{"compound": "RuRhCo6", "space_group": "Pmm2", "system": "-2% biaxial strain in the (001) plane", "method": "PBEsol+DMFT", "theoretical bandgap [eV]": 0.0}
{"compound": "ordered In0.8Al0.2P0.6Sb0.4", "space_group": "No. 44", "method": "r²SCAN50", "theoretical bandgap [eV]": 2.9}
{"compound": "Ca1 I1 O6 Tl1", "space_group": "No. 149", "system": "at the lattice parameters of BaTlO6I", "method": "HSEsol", "theoretical bandgap [eV]": 2.9}
{"compound": "As2 Ba2 O1 Zn2", "space_group": "No. 139", "method": "DFT-HSE06", "theoretical bandgap [eV]": 0.0}